DFT results

When orthorhombic ordered In<sub>0.25</sub>Al<sub>0.75</sub>As<sub>0.75</sub>P<sub>0.25</sub> (space group Amm2, No. 38) (strained +1.5% in shear between [100] and [001]) is calculated with HSE06 hybrid DFT, the calculated band gap is 1.73 eV.